Calculated properties

the aqueous cleavage of the Si-N bond of Si(OSiH3)(NH2)2-NHSiH3 (a cluster model of silicon oxynitride) by HF2⁻ with NH4⁺, 3 further explicit waters, etchant at 1 mol/L, its parts already together, associative path
functional: LC-ωPBE-D3(BJ)/SMD//B3LYP-D4
remark: this method missed its lab check
relative free energy ΔG of the adduct INT3 at 25 °C with the separated reactants as reference: -58.3 kJ/mol
fourth transition-state free energy with respect to infinitely separated reactants (2 hydrogen transfers, 25 °C): -13.8 kJ/mol
relative Gibbs energy of intermediate 4 (adduct, 25 °C, separated reactants taken as zero): -23.0 kJ/mol
Gibbs free energy of the fifth transition state (Si–N bond cleavage) relative to the separated reactants at 25 °C: 4.9 kJ/mol
free energy of the product complex with respect to the isolated reactants at 25 °C: -88.3 kJ/mol

aqueous Si-N bond scission in Si(NH2)2(OH)-NHSiH3 (a cluster representing silicon nitride) by H3PO4 in the presence of H3O⁺, associative reaction path, 1 M etchant as a preformed complex, 3 added explicit waters
functional: ωB97M-V/SMD//B3LYP-D4
remark: this method missed its lab check
relative free energy ΔG of the adduct INT3 at 25 °C with the separated reactants as reference: -68.4 kJ/mol

reaction SiF3-OSn(OH)3 + HF2⁻ (aqueous Si–O cleavage, Sn silicate cluster model), 1 M etchant, 3 more waters treated explicitly, associative channel
functional: ωB97M-V/C-PCM//B3LYP-D4
remark: this method missed its lab check; includes the metal's uptake of water; the metal may hold too few waters; forms with a further bridge, which can be much lower, were left out
relative free energy ΔG of the adduct INT3 at 25 °C with the separated reactants as reference: -76.4 kJ/mol
relative Gibbs energy of intermediate 4 (adduct, 25 °C, separated reactants taken as zero): -77.2 kJ/mol
Gibbs free energy of the fifth transition state (Si–O bond cleavage) relative to the separated reactants at 25 °C: -48.8 kJ/mol
free energy of the product complex with respect to the isolated reactants at 25 °C: -90.8 kJ/mol

Si nitride Si-N scission by NH3 (Si(NHSiH3)3-NH2 cluster, aqueous phase), 1 M etchant, 3 more waters treated explicitly, associative channel
functional: ωB97M-V/SMD//B3LYP-D4
remark: this method missed its lab check
relative free energy ΔG of the adduct INT3 at 25 °C with the separated reactants as reference: 60.2 kJ/mol
Gibbs free energy of the fourth transition state (Si-N bond cleavage) relative to the separated reactants at 25 °C: 65.0 kJ/mol
free energy of the product complex with respect to the isolated reactants at 25 °C: 8.9 kJ/mol

the aqueous cleavage of the Sn-O bond of Sn(OH)3-OSn(OH)3 (a cluster model of SnO2) by H3PO4, no further explicit waters, etchant at 1 mol/L, a path on which the metal first binds the new group
functional: r2SCAN-D4/SMD//B3LYP-D4
remark: this method missed its lab check; includes the metal's uptake of water; the metal may hold too few waters; forms with a further bridge, which can be much lower, were left out
ΔG(separated reactants → Int3, 25 °C) with the bond unbroken and a new metal-bound group other than H₂O: -36.9 kJ/mol
free energy of the product complex with respect to the isolated reactants at 25 °C: -17.0 kJ/mol

the aqueous cleavage of the Si-C bond of Si(OH)F2-CH3 (a cluster model of a low-k organosilicate) by F⁻ with NH4⁺, 3 further explicit waters, etchant at 1 mol/L, its parts already together, associative path
functional: PBE0-D3(BJ)/SMD//B3LYP-D4
remark: this method missed its lab check
relative free energy ΔG of the adduct INT3 at 25 °C with the separated reactants as reference: 66.4 kJ/mol
Gibbs energy of the fourth transition state relative to the separated reactants (Si-C breaks and H transfer, 25 °C): 153.0 kJ/mol
free energy of the product complex with respect to the isolated reactants at 25 °C: -83.7 kJ/mol

the aqueous cleavage of the Si-N bond of Si(NHSiH3)2(NH2)-NHSiH3 (a cluster model of silicon nitride) by HF2⁻ with NH4⁺, 3 further explicit waters, etchant at 1 mol/L, its parts already together, associative path
functional: LC-ωPBE-D3(BJ)/SMD//B3LYP-D4
remark: this method missed its lab check
relative free energy ΔG of the adduct INT3 at 25 °C with the separated reactants as reference: -1.4 kJ/mol
Gibbs free energy of the fourth transition state (Si-N bond cleavage) relative to the separated reactants at 25 °C: 11.0 kJ/mol
free energy of the product complex with respect to the isolated reactants at 25 °C: -38.0 kJ/mol

silicon nitride wet-etch step in which aqueous HF with H3PO4 breaks the Si-N bond of the model cluster Si(NH2)(OH)2-NH2, associative reaction path, 1 M etchant as a preformed complex, 3 added explicit waters
functional: ωB97M-V/C-PCM//B3LYP-D4
remark: this method missed its lab check
relative free energy ΔG of the adduct INT3 at 25 °C with the separated reactants as reference: -73.2 kJ/mol
Gibbs free energy of the fourth transition state (Si-N bond cleavage) relative to the separated reactants at 25 °C: -35.7 kJ/mol
free energy of the product complex with respect to the isolated reactants at 25 °C: -105.5 kJ/mol

aqueous-phase Si–N bond cleavage of Si(SiH3)2(NH2)–NHSiH3 (Si-rich nitride cluster) by OH⁻ ion, 1 M etchant, 3 more waters treated explicitly, associative channel
functional: r2SCAN-D4/SMD//B3LYP-D4
remark: this method missed its lab check
relative free energy ΔG of the adduct INT3 at 25 °C with the separated reactants as reference: 11.4 kJ/mol
relative Gibbs energy of intermediate 4 (adduct, 25 °C, separated reactants taken as zero): 34.1 kJ/mol
Gibbs energy of the fifth transition state relative to the separated reactants (2 Si-N bonds break and H transfer, 25 °C): 35.3 kJ/mol
free energy of the product complex with respect to the isolated reactants at 25 °C: -34.2 kJ/mol